Calculated properties

Compound	Symmetry	System	Functional	Remark	Result
alpha-quartz silicon dioxide	-	As<sub>Si</sub>-P<sub>Si</sub> complex	r²SCAN	the host may rearrange around As_Si–P_Si(0)	binding energy for (As<sub>Si</sub>-P<sub>Si</sub>)<sup>0</sup> formed from As<sub>Si</sub><sup>-1</sup> + P<sub>Si</sub><sup>+1</sup> (energy released on pairing) 1.93 eV
Cu2HfSe3	P21/m	-	r2SCAN+rVV10	-	geometric thickness of one layer (without vdW radii) 3.44 Å; layer strain upon isolation from the bulk 0.0 %; basal spacing of the crystal 6.25 Å; distance of closest approach between atoms of different layers 3.67 Å